DFT results

With r²SCAN, we obtain for FePTe (P2₁/c) an elastic constant C44 of 107 GPa, an elastic constant C55 of 97.5 GPa, an elastic constant C66 of 125 GPa, an elastic constant C15 of 1.2 GPa, an elastic constant C25 of -12.3 GPa and an elastic constant C35 of -29.3 GPa. Calculations on PdFe₃P₂ (Pmc2₁) with r²SCAN yield an elastic constant C44 of 88.9 GPa, an elastic constant C55 of 96.6 GPa and an elastic constant C66 of 91.3 GPa. Calculations on TiAg₂CaF₈ (P2/m) with r²SCAN yield an elastic constant C46 of 2.4 GPa. With r²SCAN, we obtain for VRu₂Ge (Fm3̄m) an elastic constant C11 of 424 GPa, an elastic constant C12 of 176 GPa and an elastic constant C44 of 117 GPa. Calculations on Sc₂Ag₃YTe₆ (C2/m) with r2SCAN+rVV10 yield an elastic constant C11 of 96.8 GPa, an elastic constant C12 of 37.8 GPa, an elastic constant C13 of 43.2 GPa, an elastic constant C22 of 94.4 GPa, an elastic constant C23 of 42.3 GPa and an elastic constant C33 of 78.2 GPa. With r²SCAN, we obtain for CaNi2Ge2 (I4/mmm) an elastic constant C11 of 177 GPa, an elastic constant C12 of 40.0 GPa, an elastic constant C13 of 73.3 GPa, an elastic constant C33 of 150 GPa, an elastic constant C44 of 48.5 GPa and an elastic constant C66 of 31.0 GPa. With r2SCAN+rVV10, we obtain for C₆H₄BrCu₂N₅ (Cc) an elastic constant C44 of 6.8 GPa, an elastic constant C55 of 21.8 GPa, an elastic constant C66 of 12.4 GPa, an elastic constant C15 of -15.1 GPa, an elastic constant C25 of 1.4 GPa and an elastic constant C35 of -14.2 GPa. Calculations on GaInAgZr (Pmmm) with r²SCAN yield an elastic constant C11 of 168 GPa, an elastic constant C12 of 80.8 GPa, an elastic constant C13 of 70.5 GPa, an elastic constant C22 of 160 GPa, an elastic constant C23 of 75.6 GPa and an elastic constant C33 of 156 GPa. Calculations on In₄Ni₂La₃ (C2/m) with r²SCAN yield an elastic constant C46 of 2.5 GPa. Calculations on Ca2TiMoO6 (P-1) with r2SCAN+U yield an elastic constant C24 of 1.2 GPa, an elastic constant C25 of -2.1 GPa, an elastic constant C26 of -10.4 GPa, an elastic constant C34 of -10.9 GPa, an elastic constant C35 of 0.1 GPa and an elastic constant C36 of 0.4 GPa. Calculations on CoAgF₄ (Cmmm) with r2SCAN+U (remark: elastically unstable) yield an elastic constant C44 of 20.3 GPa, an elastic constant C55 of 2.1 GPa and an elastic constant C66 of -1.1 GPa. Calculations on RhNi₂Ca₂ (Immm) with r²SCAN yield an elastic constant C11 of 184 GPa, an elastic constant C12 of 84.2 GPa, an elastic constant C13 of 34.0 GPa, an elastic constant C22 of 149 GPa, an elastic constant C23 of 40.6 GPa and an elastic constant C33 of 123 GPa. With r²SCAN, we obtain for SnPtMgCa (Amm2) an elastic constant C11 of 97.6 GPa, an elastic constant C12 of 58.1 GPa, an elastic constant C13 of 46.2 GPa, an elastic constant C22 of 135 GPa, an elastic constant C23 of 35.9 GPa and an elastic constant C33 of 99.2 GPa. Calculations on AlPd₆Fe (Cmmm) with r²SCAN yield an elastic constant C44 of 75.4 GPa, an elastic constant C55 of 81.3 GPa and an elastic constant C66 of 91.1 GPa. Calculations on ZnCu₅ (Cmmm) with r²SCAN yield an elastic constant C11 of 185 GPa, an elastic constant C12 of 140 GPa, an elastic constant C13 of 139 GPa, an elastic constant C22 of 188 GPa, an elastic constant C23 of 131 GPa and an elastic constant C33 of 189 GPa. With r2SCAN+rVV10, we obtain for Ta2WSeS5 (Cm) an elastic constant C44 of 12.4 GPa, an elastic constant C55 of 13.7 GPa, an elastic constant C66 of 76.9 GPa, an elastic constant C15 of -3.4 GPa, an elastic constant C25 of 3.6 GPa and an elastic constant C35 of -0.4 GPa. With r²SCAN, we obtain for Fe₃Er₂Si₅ (P4/mnc) an elastic constant C11 of 320 GPa, an elastic constant C12 of 57.8 GPa, an elastic constant C13 of 73.8 GPa, an elastic constant C33 of 222 GPa, an elastic constant C44 of 111 GPa and an elastic constant C66 of 110 GPa. With r2SCAN+U, we obtain for MgNi2TeO6 (P21/c) an elastic constant C44 of 89.7 GPa, an elastic constant C55 of 92.0 GPa, an elastic constant C66 of 88.4 GPa, an elastic constant C15 of 3.4 GPa, an elastic constant C25 of 9.6 GPa and an elastic constant C35 of 0.2 GPa. With r2SCAN+rVV10, we obtain for C₁₂H₁₃NO₂ (P2₁) an elastic constant C11 of 20.1 GPa, an elastic constant C12 of 8.6 GPa, an elastic constant C13 of 8.2 GPa, an elastic constant C22 of 12.8 GPa, an elastic constant C23 of 6.1 GPa and an elastic constant C33 of 15.1 GPa. With r2SCAN+rVV10, we obtain for Bi₄Mg₂ThBa₂ (C2/m) an elastic constant C11 of 73.2 GPa, an elastic constant C12 of 19.5 GPa, an elastic constant C13 of 21.7 GPa, an elastic constant C22 of 79.7 GPa, an elastic constant C23 of 28.4 GPa and an elastic constant C33 of 64.7 GPa. Calculations on C₈H₁₂Li₂N₂O₁₃ (P2₁/m) with r2SCAN+rVV10 yield an elastic constant C44 of 33.9 GPa, an elastic constant C55 of 19.4 GPa, an elastic constant C66 of 14.5 GPa, an elastic constant C15 of 7.0 GPa, an elastic constant C25 of 22.7 GPa and an elastic constant C35 of 24.1 GPa. Calculations on Au₃Ag₃Mg₂ (Immm) with r²SCAN (remark: elastically unstable) yield an elastic constant C44 of 49.9 GPa, an elastic constant C55 of 49.5 GPa and an elastic constant C66 of -2.3 GPa. Calculations on ZrRh4Zn2Sn (P4/mmm) with r²SCAN yield an elastic constant C11 of 280 GPa, an elastic constant C12 of 121 GPa, an elastic constant C13 of 174 GPa, an elastic constant C33 of 222 GPa, an elastic constant C44 of 91.2 GPa and an elastic constant C66 of 86.9 GPa. Calculations on Y5Te6 (C2/m) with r2SCAN+rVV10 yield an elastic constant C11 of 95.2 GPa, an elastic constant C12 of 24.4 GPa, an elastic constant C13 of 39.2 GPa, an elastic constant C22 of 94.6 GPa, an elastic constant C23 of 38.0 GPa and an elastic constant C33 of 79.4 GPa. Calculations on Ag₂PtIrLa₄ (P2/m) with r²SCAN yield an elastic constant C11 of 84.9 GPa, an elastic constant C12 of 38.9 GPa, an elastic constant C13 of 41.9 GPa, an elastic constant C22 of 84.5 GPa, an elastic constant C23 of 42.4 GPa and an elastic constant C33 of 62.5 GPa. With r²SCAN, we obtain for CdAg₄Ge₂S₇ (Cc) an elastic constant C44 of 13.4 GPa, an elastic constant C55 of 19.8 GPa, an elastic constant C66 of 13.0 GPa, an elastic constant C15 of 4.7 GPa, an elastic constant C25 of -2.5 GPa and an elastic constant C35 of 5.2 GPa. With r²SCAN, we obtain for Ti2PdSi2 (P4/mbm) an elastic constant C11 of 302 GPa, an elastic constant C12 of 107 GPa, an elastic constant C13 of 117 GPa, an elastic constant C33 of 231 GPa, an elastic constant C44 of 126 GPa and an elastic constant C66 of 111 GPa. With r²SCAN, we obtain for ZrTi3In2N2 (P3m1) an elastic constant C11 of 279 GPa, an elastic constant C12 of 88.2 GPa, an elastic constant C13 of 81.0 GPa, an elastic constant C33 of 275 GPa, an elastic constant C44 of 97.9 GPa and an elastic constant C14 of -3.3 GPa. With r2SCAN+rVV10, we obtain for CuBiBaSe₃ (P2₁/m) an elastic constant C11 of 63.4 GPa, an elastic constant C12 of 37.1 GPa, an elastic constant C13 of 29.7 GPa, an elastic constant C22 of 95.5 GPa, an elastic constant C23 of 21.5 GPa and an elastic constant C33 of 79.9 GPa. With r2SCAN+rVV10, we obtain for C₈H₇KO₂S (P2₁/c) an elastic constant C11 of 39.0 GPa, an elastic constant C12 of 7.8 GPa, an elastic constant C13 of 7.5 GPa, an elastic constant C22 of 22.1 GPa, an elastic constant C23 of 10.6 GPa and an elastic constant C33 of 24.0 GPa. With r²SCAN, we obtain for RhMoP (Pnma) an elastic constant C44 of 116 GPa, an elastic constant C55 of 91.3 GPa and an elastic constant C66 of 167 GPa. With r²SCAN, we obtain for Sr2Zn2P3 (C2/m) an elastic constant C11 of 127 GPa, an elastic constant C12 of 27.0 GPa, an elastic constant C13 of 29.9 GPa, an elastic constant C22 of 130 GPa, an elastic constant C23 of 38.3 GPa and an elastic constant C33 of 110 GPa.